{"formula": "a-InGaZnO (In:Ga:Zn = 2:3:1)", "case": "metal atom (of those within 4 Å) whose 1s level changes most at an O vacancy (charge +2)", "xc": "LAK ΔSCF on r²SCAN geometries", "remark": "not checked against measurements; a learned potential made the glass; without the cell's charged background, about 0.2 eV higher per unit of positive charge; some sites include a lasting rearrangement of the glass", "core-level Ga 2p binding-energy shift (relative to its element's mean in the defect-free film, mean over 18 sites where that is Ga) [eV]": 0.36, "core-level Ga 2p binding-energy shift (relative to its element's mean in the defect-free film, lowest of 18 sites where that is Ga) [eV]": -0.36, "core-level Ga 2p binding-energy shift (relative to its element's mean in the defect-free film, highest of 18 sites where that is Ga) [eV]": 0.99, "core-level In 3d binding-energy shift (relative to its element's mean in the defect-free film, mean over 14 sites where that is In) [eV]": 0.51, "core-level In 3d binding-energy shift (relative to its element's mean in the defect-free film, lowest of 14 sites where that is In) [eV]": -0.27, "core-level In 3d binding-energy shift (relative to its element's mean in the defect-free film, highest of 14 sites where that is In) [eV]": 1.09}
{"formula": "Ga-Zn-O in the amorphous phase (Ga:Zn at. ratio 5:1)", "case": "Ga atom (neighbours O at 1.82, 1.86, 1.88 and 1.92 Å; nearest metal Zn at 2.94 Å; 3.13 Å from the defect) at interstitial H (charge +1; as a hydroxyl; nearest metals Ga at 2.4 Å, Zn at 2.6 Å, Ga at 2.6 Å, Zn at 3.1 Å and Ga at 3.1 Å)", "xc": "LAK ΔSCF on r²SCAN geometries", "remark": "not checked against measurements; a learned potential made the glass; includes a lasting rearrangement of the glass; without the cell's charged background, about 0.2 eV higher per unit of positive charge", "core-level Ga 2p binding-energy shift (relative to its element's mean in the defect-free film) [eV]": 0.25}